Computed values

With HSE06 on r²SCAN geometries, we obtain for an O atom (bonded to 2 In and 2 Ga; to 2 In and 1 Ga without the defect; 3.32 Å from the defect) at an O vacancy holding one H (charge -1; as H on metal; the missing O was bonded to 1 In and 2 Ga; nearest metals Ga at 1.6 Å, In at 1.6 Å, Ga at 2.2 Å, In at 3.1 Å and Ga at 3.6 Å) in a-InGaZnO4 cooled at a rate of 3 × 10¹² K/s (remark: such values missed their lab check; a learned potential made the glass; metals trap two of the electrons, and in HSE06 such forms are almost never as stable as charge +1) a quadrupole coupling C_Q of ¹⁷O of -2.91 MHz.
Calculations on an Al–O defect pair (Al_Ga–O_i) in beta-Ga2O3 in C2/m, no. 12 (charge +1, spin 1/2, on the Ga site with 6 O at a mean 2.00 Å, about C1 symmetry, nucleus: O with 1 O at 1.31 Å and 1 Al at 1.91 Å, part of the defect and with the most spin) with DFT-HSE06 yield an isotropic ¹⁷O hyperfine coupling a of -48.4 MHz, an axial ¹⁷O hyperfine coupling b (A∥ = a + 2b) of -92.8 MHz, a quadrupole coupling eQVzz/h of ¹⁷O of 14.8 MHz, a field-gradient asymmetry η of 0.89, a net spin on the atom (in its Voronoi cell) of 0.512 electrons and a net s spin on the atom (in its PAW sphere) of 0.009 electrons.
Calculations on ZnEt2 adsorbed on bare cubic TaN(100), distorted (0.65 intact molecules per nm²) with rev-vdW-DF2 (remark: the same calculation in r2SCAN+rVV10 missed its lab check; the thin slab distorts; the surface is metastable, as it has a lower form) yield an adsorption energy (negative if bound) of -1.05 eV.
With PBEsol on HSE06 geometries, we obtain for a C–C defect pair (C_O–C_O) in low quartz (SiO2) (charge +1, spin 1/2, about C1 symmetry, nucleus: Si with 2 O at 1.57 Å and 2 C at 1.82 to 1.87 Å, 1.87 Å from the atom with the most spin) (remark: this charge is never the stable one; the isotropic part lacks core polarization) an isotropic ²⁹Si hyperfine coupling a of -7.92 MHz and an axial ²⁹Si hyperfine coupling b (A∥ = a + 2b) of -34.8 MHz.
With PBE0-D3(BJ), we obtain for the gas-phase reaction Ru(acac)3 → Ru(CH3C(O)CHCO)(acac)2 + CH3 (acac: acetylacetonate) (remark: not checked against measurements) a reaction enthalpy at 298 K of 262.7 kJ/mol and a reaction entropy at 298 K and 1 bar of 154 J/(mol K).
With r²SCAN+rVV10, we obtain for a surface Al atom (bonded to 6 Ru and 4 Al, and to As of the adsorbate; level with the adsorbate-free surface's top heavy atom) beside reacted AsH3 (split into AsH (on Al and Ru) and 2 × H (on Ru)) on bare RuAl(110) surface (θ = 1.00 nm⁻²) (remark: other products may be lower) a shortest bond length Al-Ru of 2.55 Å, a longest bond length Al-Ru of 2.63 Å, a shortest bond length Al-Al of 2.92 Å, a longest bond length Al-Al of 2.98 Å and a bond length Al-As (to the adsorbate) of 2.65 Å.
With HSE06 on r²SCAN geometries, we obtain for an extra Sb atom in organosilicate low-k glass (SiCOH) with one methyl group bonded to each Si (averaged over the lowest-energy site in each cell) (remark: not checked against measurements; the glass is a bond-switching model) a transition level above valence band (+2/+1) of 0.79 eV, a transition level above valence band (+1/0) of 2.77 eV and a transition level above valence band (0/-1) of 5.08 eV.
With r²SCAN+rVV10, we obtain for single W atom on suspended monolayer h-BN with a six-atom nanopore (one ring missing), 6 rim atoms each saturated by one H (adsorbed state, relaxed) a Bader charge of W of 0.16 e, a Hirshfeld moment of W of 5.39 μB, a net spin moment of 6 μB and a shortest W-B distance of 2.58 Å.
With scalar-relativistic Hartree-Fock, we obtain for an isolated neutral Sc–Ga atom pair (vs. E_cm, classical scattering on the repulsive part of V(r), lowest state found) (remark: not checked against measurements) a momentum-transfer cross section (at 100 eV) of 3.76 Å², a momentum-transfer cross section (at 300 eV) of 2.15 Å², a momentum-transfer cross section (at 1000 eV) of 1.07 Å² and a momentum-transfer cross section (at 3000 eV) of 0.545 Å².
Calculations on Pd substituting for Si in beta-Si3N4 (N↑ − N↓ equivalent to 2 μB at q = -2 and 1 μB at q = -3) with HISS (remark: from an extrapolated curve; such barriers missed their lab check, and real ones can be far lower) yield a classical capture barrier from the configuration-coordinate curves (electron capture at charge -2) of 0.98 eV.
Calculations on dicarbonyl(methylcyclopentadienyl)(nitrosyl)molybdenum adsorbed on a full inhibitor layer of acetic acid (bound by AcOH + OH* → C2H3O2* + H2O; 5.4 per nm²) on amorphous Al2O3 with 7.2 OH per nm² (1.11 nm² cell, gas at 10 Pa) with transition-state theory on ωB97M-V//r²SCAN+rVV10 (remark: not checked against measurements; one patch of a glass that a learned potential made; the reference layer relaxed to a lower form; the slab has a lower form; with estimated vibrations) yield a log10 of the equilibrium fractional coverage by the intact molecule, ignoring reactions (250 °C) of -7.5.
Calculations on a N–O defect pair (N_i–O_i) in 4H-SiC (4H polytype, charge 0, spin 1/2, about Cs symmetry, nucleus: C with 4 Si at 1.84 to 1.93 Å, 3.14 Å from the atom with the most spin, mean of 2 alike) with PBEsol on HSE06 geometries (remark: this charge is never the stable one) yield an isotropic ¹³C hyperfine coupling a of 29.3 MHz, an axial ¹³C hyperfine coupling b (A∥ = a + 2b) of 4.67 MHz and a net spin on the atom (in its Voronoi cell) of 0.046 electrons.
With ωB97M-V//ωB97X-D3(BJ), we obtain for the Br-loss channel forming ZrOBr⁻ in DEA to gaseous ZrOBr2 (remark: not checked against measurements; spin-contaminated) a thermochemical threshold energy at 0 K of 2.81 eV.
With ωB97M-V//ωB97X-D3(BJ), we obtain for the unimolecular decomposition of the isolated Ni(CO)2(PH3) cation to Ni(CO)(PH3) + CO⁺ (remark: not checked against measurements; unsure, as CCSD(T) disagrees; the double hybrid and the other functionals disagree) a dissociation energy at 0 K of 8.68 eV.
Calculations on the reaction cyclo[CCCH2CHCCHCH2CH]* + O* → cyclo[CCCH2CHCCCH2CH]* + OH* on Ir(111) with rev-vdW-DF2 (remark: not checked against measurements) yield a reaction energy (each species adsorbed separately) of 0.15 eV.
Calculations on Cu3 supported on Si(100)-2×1 saturated with OH and H (one of each per dimer, all OH on the same side of the row) (lowest-energy geometry found, no chemical reaction with the support) with rev-vdW-DF2 (remark: the same calculation in r2SCAN+rVV10 missed its lab check; an atom lies within the surface; rests on an intact structure that is metastable against reacting with the surface; the flat form isn't level) yield an energy per atom relative to the bulk metal of 1.34 eV and a binding energy per atom against free atoms (positive if bound) of 2.26 eV.
With rev-vdW-DF2, we obtain for C2H4* on Ru(10-11) (remark: this method missed its lab check) an adsorption energy (negative if bound) of -1.64 eV and a formation energy (against CH4(g) and H2(g)) of 0.71 eV.
With RPBE//rev-vdW-DF2, we obtain for the O-transfer step from adsorbed MoOCl4 to the Mo(111) surface, MoOCl4* → MoCl4* + O* (remark: it probably has a faster way to split; only an estimate, as no saddle converged; a reactant or product has no intact minimum) an energy of the transition state relative to the gas-phase reactant of -4.23 eV.
With RPBE on rescaled r²SCAN geometries, we obtain for an additional F atom in a-W2N (in one cell, at the highest saddle of the easiest endless path, with nearby atoms W 2.06, W 2.08, W 2.26, W 2.51 Å away, without zero-point energy) (remark: not checked against measurements; a cell of the glass isn't fully settled; a most stable site has a host atom moved to another place, and a lower one may have been missed; for H in metallic glasses such barriers are mostly above the measured ones; a learned potential made the glass) an activation energy of diffusion of 2.54 eV.
With DFT-PBEsol, we obtain for a 3-atom Bi cluster on the bare (001) surface of tetragonal, β-Mo2N-type W2N (energetically preferred flat adsorption geometry) (remark: the surface is metastable, as it has a lower form) a shortest Bi-Bi distance within the cluster of 3.56 Å, a shortest distance to a surface N atom of 2.66 Å, a net Bader charge on the cluster of -0.27 e, a net Hirshfeld spin moment on the cluster of 0.0 μB and an adhesion energy against the free cluster frozen in this shape (positive if bound) of 10.25 eV.
With rev-vdW-DF2, we obtain for SiH2I2(ads) → SiH2I(ads) + I(ads) on tetragonal MoSi2(112) (Si termination, Si precoverage 16.9 nm⁻²) (surface cell area 1.24 nm²) (remark: this method missed its lab check on clean surfaces' barriers; the surface itself rearranges; the layer rearranges into a lower form than its reference; the layer has a lower arrangement that the search missed; counts from the reactant's rearranged layer) an activation barrier from the adsorbed reactant of 0.19 eV and a reverse activation barrier from the separately adsorbed products of 1.63 eV.
Calculations on the wurtzite polymorph of ZnO missing 6.25% of its lattice oxygen with the resulting vacancies uncompensated (Zn48O45 supercell, zero stress) with DFT-r2SCAN (remark: not checked against measurements) yield a static permittivity perpendicular to c (at fixed strain) of 9.65 and a static permittivity along c (at fixed strain) of 10.45.
With DFT-r2SCAN, we obtain for an O atom (bonded to 1 In and 3 Zn at 1.99 to 2.20 Å) (the lower in coupling of 2 such) in a-In-Zn-O (cation ratio In:Zn = 1:2) (melt-quench model no. 1, without defects) (remark: such values missed their lab check; a learned potential made the glass) a quadrupole coupling C_Q of ¹⁷O of 2.40 MHz and a field-gradient asymmetry η of 0.51.
With harmonic transition-state theory on RPBE//rev-vdW-DF2, we obtain for RhO* dissociation to Rh* and O* on the Rh(111) surface a log10 of the forward rate constant in s⁻¹ (200 °C) of 11.6, a log10 of the forward rate constant in s⁻¹ (300 °C) of 11.8, a log10 of the forward rate constant in s⁻¹ (400 °C) of 12.0 and a log10 of the backward rate constant in s⁻¹ (300 °C, per site at unit coverages) of 9.4.